| Crystal | Symmetry | Case | Functional | Remark | Result |
|---|---|---|---|---|---|
| β-Si3N4 | - | antisite Si on the N sublattice, charge 0, spin 1/2, on the N site with 3 Si at a mean 1.73 Å, about C3h symmetry, nucleus: N with 3 Si at 1.71 to 1.74 Å, 3.04 Å from the atom with the most spin, mean of 6 alike | r²SCAN on HSE06 geometries | this charge is never the stable one | ¹⁴N NQCC -2.07 MHz; spin density integrated over the atom's Voronoi cell 0.016 electrons |
| GaN | - | vacancy on the Ga sublattice paired with a vacancy on the N sublattice, charge +2, spin 1, about Cs symmetry, nucleus: N with 4 Ga at 1.94 to 1.95 Å, 3.0 Å from the atom with the most spin, mean of 2 alike | r²SCAN on HSE06 geometries | - | ¹⁴N NQCC -0.08 MHz; spin density integrated over the atom's Voronoi cell 0.039 electrons |
| AlN | - | Si replacing Al, charge 0, spin 1/2, about Cs symmetry, nucleus: N with 1 Si at 1.81 Å and 3 Al at 1.90 to 1.92 Å, 1.81 Å from the atom with the most spin | r²SCAN on HSE06 geometries | this charge is never the stable one | ¹⁴N NQCC 1.03 MHz; spin density integrated over the atom's Voronoi cell 0.055 electrons |
| 4H-SiC | P63mc, hexagonal | N replacing C paired with P replacing C, 4H polytype, charge +1, spin 1/2, on the hexagonal site of C and the hexagonal site of C, about C1 symmetry, nucleus: N with 4 Si at 1.88 to 1.90 Å, part of the defect, 1.88 Å from the atom with the most spin | r²SCAN on HSE06 geometries | sensitive to the k-mesh | ¹⁴N NQCC -0.76 MHz; spin density integrated over the atom's Voronoi cell 0.056 electrons |
| Si2N2O | Cmc21 | vacancy of O, charge -1, spin 1/2, about C1 symmetry, nucleus: N with 3 Si at 1.71 to 1.83 Å, 3.52 Å from the atom with the most spin | r²SCAN on HSE06 geometries | - | ¹⁴N NQCC -2.16 MHz; spin density integrated over the atom's Voronoi cell 0.044 electrons |
| h-BN | - | vacancy on the N sublattice, at the measured lattice, charge 0, spin 1/2, about Cs symmetry, nucleus: N with 3 B at 1.43 to 1.46 Å, 3.78 Å from the atom with the most spin, mean of 2 alike | r²SCAN on HSE06 geometries | - | ¹⁴N NQCC 0.57 MHz; spin density integrated over the atom's Voronoi cell 0.011 electrons |
| m-HfO2 | - | interstitial H atom paired with an interstitial N atom, charge -1, spin 1/2, about C1 symmetry, nucleus: N with 1 H at 1.01 Å and 3 Hf at 2.21 to 2.32 Å, part of the defect and with the most spin | PBEsol on HSE06 geometries | this charge is never the stable one; the sign means little, as η is near 1 | ¹⁴N NQCC -2.51 MHz |
| GaAs | - | N replacing As paired with a vacancy on the As sublattice, charge 0, spin 1/2, about C1 symmetry, nucleus: N with 4 Ga at 2.04 to 2.07 Å, part of the defect, 2.07 Å from the atom with the most spin | r²SCAN on HSE06 geometries | this charge is never the stable one | ¹⁴N NQCC -0.49 MHz; spin density integrated over the atom's Voronoi cell 0.079 electrons |